Simulation summary

compound, space group, case, functional, remark, result
Pt2CoFe, Cm, "neutral V(Co), 36-atom cell", PBEsol, -, density of states within about 0.4 eV of the Fermi level 1.000 states/eV per atom; spin polarisation near the Fermi level -41.39 %; largest spin moment on one atom 2.981 μB
In3Se2, Fdd2, "neutral Se(i), 30-atom cell", PBEsol, -, density of states within about 0.4 eV of the Fermi level 0.272 states/eV per atom
Pd6AgBi, P4/mmm, -, WC, -, density of states within about 0.4 eV of the Fermi level 0.782 states/eV per atom
quadruple perovskite Cu3Ru4LaO12, -, -, SG4, -, density of states within about 0.4 eV of the Fermi level 0.791 states/eV per atom
IrMg4Ca, Pmma, "neutral V(Ir), 24-atom cell", r2SCAN+rVV10, -, density of states within about 0.4 eV of the Fermi level 0.509 states/eV per atom
Ru4VNb3, P4/mmm, "neutral v(V), 32-atom cell", TM, -, density of states within about 0.4 eV of the Fermi level 0.896 states/eV per atom
1T-TiS2, -, "Zr(Ti), 1 in 9", rVV10, -, density of states within about 0.4 eV of the Fermi level 0.223 states/eV per atom
Rh2Mn3Se8, C2/m, "Mo(Mn) (site 1 of 2), 1 in 6", LDA, not the ground state, density of states within about 0.4 eV of the Fermi level 0.647 states/eV per atom; spin polarisation near the Fermi level -19.48 %; net spin moment of the cell 18.65 μB; largest spin moment on one atom 4.013 μB
Ga3AuPd2Mg3, P-62m, "Cu(Mg), 1 in 9", r2SCAN, -, density of states within about 0.4 eV of the Fermi level 0.310 states/eV per atom
Ir5Co9, P3m1, "Mn substituting for Co (site 2 of 9), 11.1% Mn", r2SCAN, -, density of states within about 0.4 eV of the Fermi level 0.912 states/eV per atom; spin polarisation near the Fermi level -22.20 %; net spin moment of the cell 20.11 μB; largest spin moment on one atom 3.109 μB
Al3AgLa3Ge2, P31m, "neutral Ge(Al), 27-atom cell", HSE06, -, density of states within about 0.4 eV of the Fermi level 0.325 states/eV per atom
AlCo4Ti3, P4/mmm, -, r2SCAN+rVV10, -, density of states within about 0.4 eV of the Fermi level 0.400 states/eV per atom; spin polarisation near the Fermi level 81.87 %; largest spin moment on one atom 1.182 μB
Rh4MgSr, F-43m, -, HSE12, "doubtful: the average over energy may be far from the value at the Fermi level itself, and can even change the other way", density of states within about 0.4 eV of the Fermi level 0.562 states/eV per atom
Ni3PtRu3Ge4, P3m1, -, HSE12s, -, density of states within about 0.4 eV of the Fermi level 0.520 states/eV per atom
antiperovskite TlTi3C, -, -, LDA, -, density of states within about 0.4 eV of the Fermi level 0.749 states/eV per atom
In6NSb3As2, Cm, -, LDA, -, density of states within about 0.4 eV of the Fermi level 0.140 states/eV per atom